otherwise H-covered 4H-SiC(11-20), reaction H(g) + Cl* → HCl(g) (abstraction by a radical) at a surface Si atom, a neighbouring C bears H, 1.07 nm² cell | transition-state theory on r2SCAN+rVV10 (remark: this method missed its lab check on barriers) | log10 of the rate of crossing the barrier in s⁻¹ (from the gas at 1 Torr, per free site, 1100 °C): 3.9 | log10 of the rate of crossing the barrier in s⁻¹ (from the gas at 1 Torr, per free site, 1350 °C): 4.2 | log10 of the rate of crossing the barrier in s⁻¹ (from the gas at 1 Torr, per free site, 1600 °C): 4.4
molybdenum (321) surface with adsorbed N(CH3)2, 1.11 nm² surface supercell | rev-vdW-DF2 | work function (3.6 per nm²): 3.26 eV | mean Bader charge per adsorbate (3.6 per nm²): -0.52 e | work function (4.5 per nm²): 3.07 eV | mean Bader charge per adsorbate (4.5 per nm²): -0.52 e | work function (5.4 per nm²): 3.00 eV | mean Bader charge per adsorbate (5.4 per nm²): -0.54 e
Cl-loss channel forming TiBr2⁻ in DEA to gaseous TiClBr2 | CCSD(T)//ωB97X-D3(BJ) (remark: not checked against measurements; a ground state's spin is unsure) | thermochemical threshold energy at 0 K: 3.19 eV
F loss from MoF5* to give MoF4* and F* on the Si-terminated (112) facet of tetragonal-phase MoSi2 already carrying 7.3 H adatoms per nm², 1.24 nm² surface supercell | RPBE//rev-vdW-DF2 (remark: the surface itself rearranges; the layer rearranges into a higher form than its reference, and a lower one may exist; no saddle, as the path falls straight to the products; further bonds break past the saddle) | energy of the proposed path's top above the adsorbed reactant: 0.25 eV
RuCp(CO) adsorbed on Ru(10-11) | optB88-vdW//rev-vdW-DF2 (remark: the same calculation in rev-vdW-DF2 missed its lab check) | formation energy (against Ru(s), CH4(g), H2O(g) and H2(g)): 4.87 eV
gas-phase dissociative ionization e⁻ + RhCp(thf) → Rh(thf) + Cp⁺ + 2 e⁻, thf: tetrahydrofuran | PBE0-D3(BJ)//ωB97X-D3(BJ) (remark: not checked against measurements; a ground state's spin is unsure) | thermochemical threshold energy at 0 K: 11.72 eV
reaction Ir(acac)3(g) + 69/4 O2(g) → Ir(s) + 15 CO2(g) + 21/2 H2O(g), acac: acetylacetonate | rev-vdW-DF2 (remark: this method missed its lab check, putting depositions too far uphill) | electronic reaction energy: -71.20 eV | reaction free energy with each gas at 1 bar (200 °C): -75.68 eV | reaction free energy with each gas at 1 bar (300 °C): -76.65 eV | reaction free energy with each gas at 1 bar (400 °C): -77.62 eV
boron arsenide (space group #216), intrinsic-type stacking fault on the (111) plane, 2% biaxial tensile strain in the plane, periodic repeat of 47 Å | TASK on r2SCAN geometries (remark: not checked against measurements; a shift away from the gap comes only from the repetition) | calculated band gap narrowing: -0.031 eV | valence band edge relative to the perfect crystal's: -0.017 eV | conduction band edge relative to the perfect crystal's: 0.014 eV
lutetium and niobium co-doped tetragonal-phase ZrO2 (P42/nmc), at 12.5% and 12.5% of cation sites, respectively, σ = 0, single SQS configuration, Zr24Lu4Nb4O64 | HSE06 hybrid DFT (remark: the same calculation in r2SCAN+rVV10 missed its lab check) | mean static permittivity (at fixed strain): 37.0 | lowest principal static permittivity (at fixed strain): 22.1 | middle principal static permittivity (at fixed strain): 43.6 | highest principal static permittivity (at fixed strain): 45.2
SO⁺ + F + 2e⁻ channel in electron ionization of gaseous SOF | r2SCAN-D4//ωB97X-D3(BJ) (remark: not checked against measurements) | thermochemical threshold energy at 0 K: 14.26 eV
amorphous In-Ga-Zn-O (In:Ga:Zn = 3:1:2), pristine structure | LAK on r2SCAN geometries (remark: such values missed their lab check; a learned potential made the glass) | mean size of the quadrupole coupling C_Q of ⁶⁷Zn (highest of 7 quenched samples): 24.4 MHz | scatter (1σ) of the mean size of the quadrupole coupling C_Q of ⁶⁷Zn (over 7 quenched samples): 2.0 MHz | mean size of the quadrupole coupling C_Q of ⁷¹Ga (mean over 7 quenched samples): 15.5 MHz | mean size of the quadrupole coupling C_Q of ⁷¹Ga (lowest of 7 quenched samples): 12.5 MHz | mean size of the quadrupole coupling C_Q of ⁷¹Ga (highest of 7 quenched samples): 17.8 MHz | scatter (1σ) of the mean size of the quadrupole coupling C_Q of ⁷¹Ga (over 7 quenched samples): 1.9 MHz
rutile TiO2 supercell (8 formula units) with 2 Sc substituting for Ti and 2 F for O, most stable ordering identified (P1), optimized at zero stress, undistorted rutile axes labeled so that a ≤ b | DFT (PBEsol) (remark: not checked against measurements) | lattice constant a: 4.648 Å | lattice constant b: 4.650 Å | lattice constant c: 3.018 Å | volume per formula unit: 32.61 Å³ | largest deviation of a cell angle from 90°: 0.3 degrees
gallium phosphide, Mg at an interstitial site, chemical potentials referenced to the elemental phases | rev-vdW-DF2 with HSE06 band edges (remark: a lower state may be missing; not checked against measurements) | formation energy with Fermi level in mid gap: 2.04 eV | most stable charge with Fermi level in mid gap: 2 e
surface-hydroxylated α-Al2O3(0001) with bridge-bonded OH at an areal density of 15.3 nm⁻², band of the antisymmetric Mo-F stretch of F bonded to Mo (the lower in wavenumber of 2 such; 2 modes per cell) at the reacting site after the step O-MoF5* + H2O → O-MoF4(OH)* + HF (earlier: MoF6 binds at O-H and loses F as HF), 1.4 nm² supercell | DFT (PBEsol) (remark: not checked against measurements; the product may have lower forms; less sure, as it couples to atoms that were held) | infrared intensity (per cell, field normal to the surface): 34 km/mol
amorphous In-Ga oxide (In:Ga = 3:1), mean spectrum of 32 random O atoms, defect-free, 1 eV broadening, energy scale calibrated to ZnO's measured peak | r2SCAN with a full core hole (remark: not checked against measurements; a learned potential made the glass) | peak cross-section of the O K-edge absorption (1st of 2 peaks): 0.97 Mb | peak cross-section of the O K-edge absorption (2nd of 2 peaks): 0.72 Mb
Pca2₁ HfO2 with Lu on 12.5% and Ta on 12.5% of the cation sites, fully relaxed, one Hf24Lu4Ta4O64 SQS, lowest unconstrained polarization switching pathway found for 32 f.u. | r2SCAN+rVV10 | volume per cation site (at the transition state): 33.02 Å³ | calculated band gap (at the transition state): 3.99 eV
the gas-phase reaction GeCl3(NiPr2) → GeCl3(NHiPr) + propene | PBE0-D3(BJ) (remark: not checked against measurements) | reaction enthalpy at 298 K: 72.5 kJ/mol | reaction entropy at 298 K and 1 bar: 195 J/(mol K)
substitutional P impurity at a lattice site 4.1 Å beneath the (111) surface of Cu | rev-vdW-DF2 (remark: this method missed its lab check on pure metals) | substitution energy (P taken from gaseous PH3 minus 3/2 H2, Cu returned to solid Cu): -0.17 eV
low-density amorphous InGaZnO4 (4.75 g/cm³), O atom (bonded to 2 Ga and 1 Zn at 1.85 to 1.93 Å), melt-quench model no. 1, without defects | r2SCAN meta-GGA (remark: such values missed their lab check; a learned potential made the glass) | quadrupole coupling C_Q of ¹⁷O: 4.50 MHz | field-gradient asymmetry η: 0.53
polar dissociation of an isolated TaHCl3 molecule to TaHCl2⁺ and Cl⁻ by electron impact | r2SCAN-D4//ωB97X-D3(BJ) (remark: not checked against measurements) | thermochemical threshold energy at 0 K: 8.86 eV
metal-insulator-metal structure with Ru(0001) electrodes and an amorphous HfO2 dielectric, O atom (bonded to 2 Hf at 1.99 to 2.12 Å and 1 Ru at 2.30 Å; 1.9 Å into the amorphous HfO2 from the electrode's outer plane) in a stack | LAK ΔSCF on r2SCAN geometries (remark: atoms' shifts narrowly missed their lab check; one small model of the interface; the stack has a lower, rebuilt form; the oxide's binding energies are probably too high) | core-level O 1s binding energy (from the Fermi level, calibrated to one measured line): 530.32 eV
silicon, vacancy-Li pair (V(Si)–Li(i)), charge +1, spin 1, about Cs symmetry, nucleus: Si with 4 Si at 2.36 to 2.38 Å, 6.86 Å from the atom with the most spin | r2SCAN on HSE06 geometries (remark: the isotropic part lacks core polarization) | isotropic ²⁹Si hyperfine coupling a: -11.1 MHz | axial ²⁹Si hyperfine coupling b (A∥ = a + 2b): -2.43 MHz
Pbcn-phase HfO2 supercell with 6.25 Gd and 3.12 Ti substituents per 100 cation sites and 1.56 charge-compensating vacancies per 100 O sites, σ = 0, single SQS configuration, Hf29Gd2TiO63 | HSE06 on r2SCAN+rVV10 geometries (remark: not checked against measurements) | energy relative to the polar Pca21 phase: 22.2 meV per formula unit
asymmetric 54.0° grain boundary (-2 -11 8)/(-4 -1 2) (Σ63) in CsCl-type RuAl | LAK + Landauer transport (remark: the same calculation in r2SCAN missed its lab check on pure metals' clean boundaries; a lower structure may exist; a form of nearly equal energy has another resistance) | specific resistance: 1.73 fΩ m² | mean electron reflection probability (incident from the (-2 -11 8) grain): 70.2 % | mean electron reflection probability (incident from the (-4 -1 2) grain): 69.8 % | Landauer conductance per area: 0.4051 ×10¹⁵ S/m²